First-principles data

Ag5SbS4 in C2/m / SOGGA / E_f: -0.04 eV per atom
monoclinic CrInTe₄ in #10 / PBEsol / calculated energy band gap: 0.00 eV
orthorhombic Pb₃SeTe₂ in #65, under 8 GPa / r2SCAN / longest Pb–neighbour distance in the first coordination sphere: 3.699 Å / volume change: -12.69 %
rhombohedral Mg₄CdSe₂Te₃ in #160 / SG4 / direction-averaged hole mass mh (harmonic mean): 0.428 m₀
orthorhombic ordered Cs₀.₅K₁.₅S in #72 / HSE06 / calculated energy band gap: 3.10 eV
BaCu2O2 in I41/amd, on the lattice of SrCu2O2 / optB88-vdW / direction-averaged hole mass mh (harmonic mean): 0.690 m₀
tetragonal TiW₂Al₂ in #127 / SevenNet-l3i5 (machine-learned potential) (remark: doubtful: it relaxed to a cell whose proportions differ from the given one's by over 8%; without LO-TO splitting) / top zone-centre optical mode: 482 cm^-1
tetragonal BaRhRuSn₂ in #129 / MS-B86bl / E_f: -0.35 eV per atom
tetragonal Mo₃GeSi₅ in #107, -1% (110) biaxial strain / optPBE-vdW / average volume per atom: 13.9 Å³/atom
hcp Ru, uniaxially strained by +1.5% along [11-20], zero transverse strain / HSE06 / calculated energy band gap: 0.00 eV; vs measured: unstrained Ru (hexagonal, P63/mmc): band gap = 0 eV (a metal, no gap)
cubic Ni₂CoSn in #216 / BEEF-vdW / E_f: -0.02 eV per atom
trigonal In₂B₄PSb₅ in #156 / PBEsol / density of states within about 0.4 eV of the Fermi energy: 0.338 states/eV per atom